Calculated properties

Calculations on the band of the symmetric C-H stretch of CH3 bonded to O (2 modes per cell) at the reacting site after the step O-H* + SiPh(OMe)3 → O-SiPh(OMe)2* + MeOH on OH-terminated amorphous SiO2 (4.1 OH nm⁻²) (1.5 nm² supercell) with rev-vdW-DF2 (remark: one small patch, and a learned potential made the glass; the product may have lower forms) yield an average length of the bonds undergoing the stretching vibration of 1.102 Å.
Calculations on a perovskite-type SrTiO3/BaZrO3 superlattice with (001) interfaces (period of 2 + 2 cation planes, relaxed to zero stress, Pc symmetry) with r²SCAN+rVV10 (remark: not checked against measurements) yield an average bond length at the Sr sites of 2.760 Å, a shortest Sr–ligand distance of 2.607 Å, a Sr-site ECoN of 10.3, a largest deviation of Sr from its ideal lattice site of 0.28 Å, an average bond length at the Ba sites of 2.874 Å and a shortest Ba–ligand distance of 2.678 Å.
Calculations on O interstitial migration in Au (Fm-3m, no. 225) with PBEsol on rescaled r²SCAN geometries (remark: the same calculation in r2SCAN missed its lab check on diffusivities) yield an Em (3D diffusion, without ZPE) of 0.57 eV and a 3D diffusion barrier with r2SCAN zero-point correction of 0.54 eV.
Calculations on a free-standing (110) slab, 3.96 nm thick, of CuAl2 (I4/mcm, no. 140) ([1-1-1] transport at 300 K, 37-atomic-layer slab with two Al-terminated surfaces, each cleaved 1.35 Å above the underlying Al layer) with PBEsol on rescaled r²SCAN geometries (remark: not checked against measurements) yield a width-normalized ballistic conductance of 40.9 G₀/nm, a ballistic conductance normalised to cross-sectional area of 0.800 ×10¹⁵ S/m², a ratio of ballistic conductance per cross-sectional area to that of the bulk of 0.814 and a ratio of electrical conductivity to that of the bulk for a common constant relaxation time of 0.654.
Calculations on SiH2I(ads) → SiH2(ads) + I(ads) on Si-terminated RhSi(011) (MnP type, axes b < a < c) with RPBE//rev-vdW-DF2 (remark: not checked against measurements) yield a reaction energy relative to isolated adsorbed species, without coadsorbate interactions of 0.12 eV.
Calculations on the reaction HfCpCl3 → Hf(C5H5)Cl2* + Cl* (HfCpCl3 = trichloro(cyclopentadienyl)hafnium) at a full inhibitor layer of (dimethylamino)trimethylsilane (bound by SiMe3(NMe2) → SiC5H14N* + ½ H2; 1.9 per nm²), less one molecule per cell, on bare ruthenium(0001) (1.57 nm² surface unit cell) with rev-vdW-DF2//r²SCAN+rVV10 (remark: not checked against measurements; an unconfirmed saddle) yield an ETS relative to the separated reactants of -2.22 eV, an activation barrier relative to the adsorbed state of 0.16 eV and a transition-state energy difference between the inhibited and uninhibited surfaces (inhibited − uninhibited, each at its best site) of 0.17 eV.
With ωB97M-V//ωB97X-D3(BJ), we obtain for gaseous SiF3(NCO) (name: trifluoro(isocyanato)silane) an energy change of the cation on relaxation from the neutral geometry of -0.52 eV.
With HSE06 hybrid DFT, we obtain for amorphous InGaZnO4 with an O vacancy (number of atoms: 168, sample index: 1) (remark: a learned potential made the glass; not checked against measurements; the RPA puts such levels lower in energy) an energy separation EC − ET for the +2/0 transition between the lowest-energy sites of the two charge states of -0.12 eV.
Calculations on the initial uptake of bis(ethylcyclopentadienyl)ruthenium after the inhibitor hexamethyldisilazane (100 Pa; a layer with a one-molecule gap in each cell wherever it stays) on clean (100) face of TiN versus amorphous Si3N4 carrying 4.3 NH2 and 4.3 NH groups per square nanometer (precursor pressure of 10 Pa) with transition-state theory on optB88-vdW//r²SCAN+rVV10 (no better than guessing on published processes) (remark: r2SCAN+rVV10 missed its lab check on sticking probabilities; first steps on ideal surfaces, not a film's selectivity; one patch of a glass that a learned potential made; the slab has a lower form; this approach missed its lab check on selectivity; uptake on Si3N4 is rough; uptake on TiN(100) is rough) yield a log10 of the uptake rate on TiN(100) over that on Si3N4 at 150 °C of 20.2, a log10 of the uptake rate on TiN(100) over that on Si3N4 at 250 °C of 16.8 and a log10 of the uptake rate on TiN(100) over that on Si3N4 at 350 °C of 14.2.
With r²SCAN+rVV10, we obtain for the reaction Si-N + NH3 → Si-NH2 + H-N of one molecule with one Si-N bond in Si4O5N2 glass (at one 1.81 Å bond picked for a low transition state, with the attacked Si bonded to 2 O and 2 N, and the leaving N to 3 Si at angles of 86° and 150° to the bond, in the product) (remark: a learned potential made the glass) an attacked-Si Bader charge of 3.19 e, a Bader charge q(N) of the leaving atom of -1.99 e, a net atomic charge of the molecule's N from Bader analysis of -1.63 e and a Bader effective charge of the H atom that undergoes transfer of 0.45 e.
Calculations on gaseous Mo(EtCp)H2 (name: (ethylcyclopentadienyl)dihydridomolybdenum) with ωB97M-V//ωB97X-D3(BJ) (remark: not checked against measurements) yield an IE_v of 7.59 eV, an adiabatic ionization potential with rearrangement of the cation of 6.38 eV and a vertical electron affinity of 0.70 eV.
With r2SCAN meta-GGA, we obtain for an O atom (bonded to 3 In and 1 Zn; 3.29 Å from the defect) at an O vacancy (charge 0; the missing O was bonded to 3 In; nearest metals In at 1.8 Å, In at 1.8 Å, In at 3.0 Å, In at 3.2 Å and In at 3.5 Å) in In-Ga-Zn oxide (amorphous, 10:1:1 metal atomic ratio) (remark: not checked against measurements; a learned potential made the glass; with the core hole its sign may differ) an O 1s XPS binding energy shift (initial-state approximation) referenced to the mean of all O sites in the defect-free film of 0.41 eV and an initial-state contribution to the O 1s binding energy shift, referenced to the same atom with no defect present of -0.09 eV.